* GaAs, Cr replacing Ga, charge -1, spin 2, about Cs symmetry, nucleus: Ga with 4 As at 2.44 to 2.47 Å, 3.99 Å from the atom with the most spin, mean of 4 alike: HSE06 (remark: the isotropic part lacks core polarization) smallest-magnitude principal value of the ⁶⁹Ga hyperfine tensor 20.0 MHz, intermediate-magnitude principal value of the ⁶⁹Ga hyperfine tensor 20.3 MHz, largest-magnitude principal value of the ⁶⁹Ga hyperfine tensor 21.7 MHz
* Ni3Si (Pm-3m), Br interstitial, most stable site, Br takes a site of Si and pushes that atom out, Br next to 10 Ni, one Si atom moved from its own site to a site of Ni, host Ni displaced off the lattice sites: r²SCAN (remark: rough, from a coarse k-mesh) relaxation volume 28.9 Å^3